DFT results

Within DFT-HSE06, rhombohedral CdHgS2 [R3m, #160] is found to have a theoretical smallest valence-to-conduction band gap at the same k-point of 1.035 eV.
tetragonal Hf2Nb2CrN5 [I4/mmm, #139] (+1.2% biaxial strain in the (001) plane) was studied in DFT-PBE, where its net spin moment equals 0.2 μ_B/atom.
Ni2TlS2 [I4/mmm] was studied in DFT-PBEsol, where its ΔE_f equals -0.4 eV/atom.
monoclinic Ge3Si5 [Cm, #8] (+2% uniaxial strain along [100]) was studied in DFT (LDA), where its energy relative to the unstrained structure equals 4.231 meV per atom and its uniaxial stress (tension positive) equals 3.269 GPa.